Computed values

| compound | case | functional | remark | binding energy E_b of the oxygen 1s level with respect to the vacuum level of the surface without adsorbates (calibrated to one measured line) [eV] | O 1s chemical shift referenced to the substrate's own O 1s line [eV] |
|---|---|---|---|---|---|
| (101)-oriented α-cristobalite SiO2 with a single-silanol surface concentration of 4.9 × 10¹⁴ cm⁻² | O atom (in a molecule with no bond to the surface; bonded to C; accepting 2 H bonds from O) of intact adsorbed acetic acid, coverage 0.61 × 10¹⁴ cm⁻² | PBEsol ΔSCF on r2SCAN+rVV10 geometries | its lab check passed, but had no case like this | 538.35 | 0.41 |